Computed values

quartz (SiO2) (#154), carbon-sulfur pair (CO–SO) / HSE06 (remark: C_O–S_O(+3) may not be converged) / total magnetisation (charge state +3) 1 μB